According to r2SCAN on r2SCAN+rVV10 geometries, an O atom (in C3H7O; bonded to C, and to Hf of the surface; accepting an H bond from O) of reacted iPrOH (split into C3H7O (on Hf) and H (on O)) on bare monoclinic HfO2(001) (coverage 0.95 per nm²) (remark: the surface is metastable, as it has a lower form; other products may be lower) has a net Bader charge of the oxygen atom in the ground state of -1.23 e, a QTAIM charge of O in the presence of the core hole, including the hole's charge of -0.72 e and an extra electrons in the adsorbate's Bader volumes with the core hole relative to the ground state (overestimate of charge transfer) of 0.28. According to DFT (r2SCAN), a La–H defect pair (La_Zr–H_i) in HfO4Zr (space group Pc) (polar orthorhombic phase, Hf and Zr in alternate (001) planes, charge -2, atom: O with 2 Hf at 2.05 to 2.28 Å, 1 Zr at 2.17 Å, 1 La at 2.32 Å and 2 O at 2.37 to 2.38 Å, 2.3 Å from the defect) has a net Bader charge on O in the ground state of -1.32 e and a shift in the QTAIM atomic charge of O from its value in the defect-free crystal of 0.00 e. At the r2SCAN on r2SCAN+rVV10 geometries level, an O atom (in C2H6GaO3; bonded to O and Ga; accepting an H bond from O) of the adsorbed product of the step O-GaMe2* + O3 → O-GaMe(OOOMe)* (earlier: GaMe3 binds at O-H and loses Me as CH4) on α-cristobalite SiO2(101) surface with 4.9 single silanol groups per nm² (0.61 nm⁻² coverage) (remark: the product may have lower forms) shows a net Bader charge of the oxygen atom in the ground state of -0.66 e, a QTAIM charge of O in the presence of the core hole, including the hole's charge of -0.37 e and an extra electrons in the adsorbate's Bader volumes with the core hole relative to the ground state (overestimate of charge transfer) of 0.15. At the r2SCAN on r2SCAN+rVV10 geometries level, a surface O atom (bonded to 2 La, and to Ta of the adsorbate; level with the adsorbate-free surface's top heavy atom) beside the adsorbed product of the step O-Ta(NMe2)4* + H2O → O-Ta(NMe2)3(OH)* + HNMe2 (earlier: Ta(NMe2)5 binds at O-H and loses NMe2 as HNMe2) on (0001)-oriented hexagonal La2O3 with a hydroxylated surface carrying 10.0 OH sites per nm² (0.83 nm⁻² coverage) (remark: one of several forms of this termination; the surface is metastable, as it has a lower form; the product may have lower forms; a little less sure, as it converged slowly) shows a QTAIM charge of O in the presence of the core hole, including the hole's charge of -0.78 e.